Calculated properties

Task: estimate the DFT-r2SCAN result for LaPdAgAl2 (P4/nmm).
Answer: volume 20.6 Å³ per atom

Task: estimate the r2SCAN+U+rVV10 shifted to the HSE06 gap result for Rb<sub>3</sub>Mn<sub>2</sub>Br<sub>7</sub> (I4/mmm, no. 139).
Answer: refractive index at 589 nm (across c) 1.84 and refractive index at 589 nm (along c) 1.83

Q: What does DFT-r2SCAN give for FeGa<sub>2</sub>Se<sub>3</sub>S (P1, no. 1)?
A: The field gradient Vzz (Fe) is 13.2 ×10²¹ V/m², the field gradient's asymmetry (Fe) is 0.90, the field gradient Vzz (S) is -9.63 ×10²¹ V/m², the field gradient's asymmetry (S) is 0.69, the quadrupole coupling size (S) is 16.2 MHz and the highest NQR line (S) is 8.69 MHz.

Task: estimate the DFT-r2SCAN result for Na<sub>2</sub>TmWO<sub>4</sub>(PO<sub>4</sub>) (Ibca, no. 73) (remark: 4f levels left out).
Answer: calculated least direct gap 5.35 eV, calculated band gap with spin-orbit coupling 5.30 eV and calculated least direct gap with spin-orbit coupling 5.30 eV

Task: estimate the r2SCAN+U result for CsNiTc<sub>2</sub>O<sub>8</sub> (P-1, no. 2).
Answer: volume 17.7 Å³ per atom

Q: What does DFT-r2SCAN give for Zr<sub>3</sub>PdPt<sub>2</sub>In<sub>2</sub>Al (Amm2, no. 38)?
A: The states at Fermi level with spin-orbit coupling is 0.26 per eV per atom.

Q: What does r2SCAN+rVV10 give for Tl<sub>12</sub>PoS<sub>5</sub> (C2/m, no. 12)?
A: The volume is 31.2 Å³ per atom.

Q: What does DFT-r2SCAN give for LiPd<sub>2</sub>AgH<sub>2</sub> (Cmmm, no. 65)?
A: The quadrupole coupling size (Pd) is 139 MHz, the highest NQR line (Pd) is 41.7 MHz, the field gradient Vzz (Ag) is 6.50 ×10²¹ V/m², the field gradient's asymmetry (Ag) is 0.34, the field gradient Vzz (H) is -0.14 ×10²¹ V/m² and the field gradient's asymmetry (H) is 0.02.